compound & functional & remark & result \\
\hline
Lu/AlAs(001) metal-semiconductor junction & r2SCAN with HSE06 band edges & this method failed a lab check: a barrier's change between two contacts on one III–V crystal; this method failed a lab check: a barrier's change between two nitrides or other such compounds on Si or Ge & electron barrier 0.330 eV; hole barrier 1.66 eV \\
HfSi on ZnS(110) & r2SCAN with HSE06 band edges & this method failed a lab check: a barrier's change between two contacts on one III–V crystal; this method failed a lab check: a barrier's change between two nitrides or other such compounds on Si or Ge & electron barrier 0.241 eV; hole barrier 3.12 eV \\
V2B3(010)/AlGaN2(010) [wurtzite (10-10)] & r2SCAN+rVV10 with HSE06 band edges & this method failed a lab check: a barrier's change between two metals on one substrate & electron barrier 1.92 eV; hole barrier 2.47 eV \\
Pt/InGaP2(110) metal-semiconductor junction & r2SCAN with HSE06 band edges & this method failed a lab check: a barrier's change between two contacts on one III–V crystal; this method failed a lab check: a barrier's change between two nitrides or other such compounds on Si or Ge & electron barrier 0.992 eV; hole barrier 0.742 eV \\
ScPt3(111)/rhombohedral Al2O3(0001) & r2SCAN+rVV10 with HSE06 band edges & this method failed a lab check: a barrier's change between two metals on one substrate & electron barrier 4.83 eV; hole barrier 3.36 eV \\
ZrSi(010)/Sr3P4(010) & r2SCAN+rVV10 with HSE06 band edges & this method failed a lab check: a barrier's change between two metals on one substrate & electron barrier 0.676 eV; hole barrier 0.825 eV \\
Ag(111)/BaF2(111) & r2SCAN+rVV10 with HSE06 band edges & this method failed a lab check: a barrier's change between two metals on one substrate & electron barrier 3.37 eV; hole barrier 5.47 eV \\
a-LaLuO3/4H-SiC & r2SCAN with hybrid band edges & a learned potential made the glass; this method failed a lab check: barrier for electrons & electron barrier 0.147 eV \\
Pt(110)/BAs(110) & r2SCAN+rVV10 with HSE06 band edges & this method failed a lab check: a barrier's change between two metals on one substrate & electron barrier 1.25 eV; hole barrier 0.506 eV \\
PtSe2(0001)/WS2(0001) & r2SCAN+rVV10 with HSE06 band edges & this method failed a lab check: a barrier's change between two metals on one substrate & electron barrier 0.984 eV; hole barrier 0.520 eV \\
Hf3Al3C5(0001)/CuInO2(11-20) & r2SCAN+rVV10 with HSE06 band edges & this method failed a lab check: a barrier's change between two metals on one substrate & electron barrier -0.00369 eV; hole barrier 1.69 eV \\
PdCoO2(01-12)/NaCl(110), coincidence cell 3 & r2SCAN+rVV10 with HSE06 band edges & this method failed a lab check: a barrier's change between two metals on one substrate & electron barrier 3.28 eV; hole barrier 3.40 eV \\
AuZn(100)/SrO(100) & r2SCAN+rVV10 with HSE06 band edges & this method failed a lab check: a barrier's change between two metals on one substrate & electron barrier 0.917 eV; hole barrier 3.86 eV \\
Fm-3m Ir(111) on Cmc21 Zn2PN3(100) & r2SCAN+rVV10 with HSE06 band edges & this method failed a lab check: a barrier's change between two metals on one substrate & electron barrier 2.32 eV; hole barrier 1.90 eV \\
Mo2B(001)/GaP(110), coincidence cell 2 & r2SCAN+rVV10 with HSE06 band edges & this method failed a lab check: a barrier's change between two metals on one substrate & electron barrier 1.25 eV; hole barrier 0.966 eV \\
hexagonal La(0001)/hexagonal GaN(0001)A & r2SCAN+rVV10 with HSE06 band edges & this method failed a lab check: a barrier's change between two metals on one substrate & electron barrier 1.58 eV; hole barrier 1.62 eV \\
TbHg(100)/MgO(100) & r2SCAN+rVV10 with HSE06 band edges & this method failed a lab check: a barrier's change between two metals on one substrate; 4f levels left out & electron barrier 1.70 eV; hole barrier 4.99 eV \\
Ru(10-10)/ZnGa2O4(100) & r2SCAN+rVV10 with HSE06 band edges & this method failed a lab check: a barrier's change between two metals on one substrate & electron barrier 0.663 eV; hole barrier 3.76 eV \\
Pm-3n W(110) on P-4m2 InGaSb2(112) [zincblende (110)] & r2SCAN+rVV10 with HSE06 band edges & this method failed a lab check: a barrier's change between two metals on one substrate & electron barrier 0.0972 eV; hole barrier 0.0153 eV \\
Al(110)/YFeO3(001) & r2SCAN+rVV10 with HSE06 band edges & this method failed a lab check: a barrier's change between two metals on one substrate & electron barrier 0.953 eV; hole barrier 2.68 eV \\
film of Mo(110) on tetragonal zirconia-structured HfO2(001) & r2SCAN+rVV10 with HSE06 band edges & - & electron barrier 2.04 eV \\
AuSn(10-10)/WS2(0001) & r2SCAN+rVV10 with HSE06 band edges & this method failed a lab check: a barrier's change between two metals on one substrate & electron barrier 0.542 eV; hole barrier 0.962 eV \\
Pd7Se4(100)/AlInN2(010) [wurtzite (10-10)] & r2SCAN+rVV10 with HSE06 band edges & this method failed a lab check: a barrier's change between two metals on one substrate & electron barrier 0.911 eV; hole barrier 1.60 eV \\
Nb on Ga2AsSb(001) & r2SCAN with HSE06 band edges & this method failed a lab check: a barrier's change between two contacts on one III–V crystal; this method failed a lab check: a barrier's change between two nitrides or other such compounds on Si or Ge & electron barrier 0.151 eV; hole barrier 0.260 eV \\